| Crystal | Case | Method | Remark | Average bond length for the stretching mode [Å] | Bond-projected interatomic force constant in Cartesian coordinates [eV/Å²] | d$_{HB}$(H···O) [Å] |
|---|---|---|---|---|---|---|
| Q³ α-cristobalite SiO$_2$(101) surface (4.9 SiOH nm⁻²) | band of the O-H stretch of weakly hydrogen-bonded OH bonded to Hf and Si (one mode per cell) at the reacting site after the step O-HfI3* + H2S → O-HfI2(SH)* + HI (earlier: HfI4 binds at O-H and loses I as HI), 1.6 nm² cell | r2SCAN+rVV10 | the product may have lower forms | 0.975 | 44.2 | 2.38 |